DFT results

Task: estimate the r2SCAN result for the (100) face of IrSi (iridium monosilicide) (P2_13, No. 198).
Answer: surface formation energy 1.43 J m-2

Task: estimate the r²SCAN+rVV10 result for the TiGeSe3 (101) surface (Fddd, No. 70).
Answer: surface formation energy 0.34 J m-2

Q: What does r2SCAN give for the Ca2La3Ge3 (10-10) surface (P6_3/mcm, No. 193)?
A: The surface formation energy is 0.90 J m-2.

Task: estimate the r2SCAN result for the (110) surface of Pd6SiSb (Pmc21).
Answer: surface formation energy 1.17 J m-2

Task: estimate the r²SCAN+U result for the Fe4Sb2O9 (0001) surface (P321, No. 150).
Answer: surface formation energy 0.02 J m-2

Task: estimate the r2SCAN result for the orthorhombic Ni4B3 (101) surface (non-spin-polarized).
Answer: surface formation energy 2.33 J m-2

Task: estimate the r2SCAN result for the RbBa7Sc4Nb4O24 (010) surface (Cm, No. 8) (remark: perhaps lowered by a distortion).
Answer: surface formation energy 1.32 J m-2

Task: estimate the r2SCAN result for the (010) face of FeTaO4 (iron orthotantalate) (P2/c, No. 13).
Answer: surface formation energy 0.86 J m-2

Q: What does r2SCAN give for the Sc2HfTaOs4 (12-38) surface (R-3m, No. 166)?
A: The surface formation energy is 3.04 J m-2.

Q: What does r2SCAN give for the Zr3TaN2 (110) surface (Cmcm, No. 63)?
A: The surface formation energy is 2.43 J m-2.

Q: What does r2SCAN give for the Be2SiC2 (102) surface (P4_2/nmc, No. 137)?
A: The surface formation energy is 1.60 J m-2.

Task: estimate the r2SCAN result for the (011) surface of Cd21PtSe22 (P-1) (remark: perhaps lowered by a distortion).
Answer: surface formation energy 0.34 J m-2

Task: estimate the r2SCAN result for the CsNbTe2 (0001) surface (P6_3/mmc, No. 194) (remark: may be polar).
Answer: surface formation energy 0.78 J m-2

Task: estimate the r²SCAN+U+rVV10 result for the Ca2PbBiMn5AlO16 (100) surface (Pm, No. 6).
Answer: surface formation energy 0.34 J m-2

Task: estimate the r2SCAN result for the KBa3MgTa3N8 (001) surface (P2_1/c, No. 14).
Answer: surface formation energy 1.22 J m-2

Task: estimate the r2SCAN result for the Mg3Pd4Si (104) surface (P4/mmm, No. 123).
Answer: surface formation energy 1.08 J m-2

Q: What does r2SCAN give for the Ti2Se3S (10-14) surface (R-3m, No. 166)?
A: The surface formation energy is 0.53 J m-2.

Task: estimate the r2SCAN result for the LaLu(BO3)2 (210) surface (P2_1/m, No. 11).
Answer: surface formation energy 0.66 J m-2

Q: What does r2SCAN give for the (101) surface of MgUHf22O24N16 (P1) (remark: may be polar)?
A: The surface formation energy is 1.36 J m-2.

Q: What does r2SCAN give for the CrZr2VN4 (511) surface (Cm, No. 8)?
A: The surface formation energy is 1.48 J m-2.

Task: estimate the r²SCAN+rVV10 result for the cubic indium mononitride (331) surface.
Answer: surface formation energy 2.04 J m-2

Task: estimate the r2SCAN result for the CoCuAl2 (111) surface (Cmme, No. 67) (non-spin-polarized).
Answer: surface formation energy 1.99 J m-2

Q: What does r2SCAN give for the Hf3SiC2 (0001) surface (P6_3/mmc, No. 194)?
A: The surface formation energy is 2.45 J m-2.

Q: What does r2SCAN give for the (103) surface of Hf7ZrO16 (I-4m2)?
A: The surface formation energy is 1.59 J m-2.

Q: What does r2SCAN give for the BaNi2P4 (013) surface (Fddd, No. 70) (non-spin-polarized)?
A: The surface formation energy is 0.66 J m-2.

Task: estimate the r2SCAN result for the (11-23) face of keithconnite (Pd20Te7).
Answer: surface formation energy 0.94 J m-2

Q: What does r2SCAN give for the (105) surface of NiRh2Pt2 (I4/mmm)?
A: The surface formation energy is 1.96 J m-2.

Task: estimate the r2SCAN result for the AgInSnSe2S2 (001) surface (Imma, No. 74).
Answer: surface formation energy 0.39 J m-2

Task: estimate the r2SCAN result for the W2MnB4 (001) surface (Immm, No. 71).
Answer: surface formation energy 2.26 J m-2

Task: estimate the r2SCAN result for the BiAsO3 (010) surface (P2_12_12_1, No. 19).
Answer: surface formation energy 0.36 J m-2

Task: estimate the r2SCAN result for the Cu18BeO (0001) surface (R3m, No. 160).
Answer: surface formation energy 0.13 J m-2

Task: estimate the r2SCAN result for the aeschynite-type calcium metatantalate (010) surface.
Answer: surface formation energy 1.10 J m-2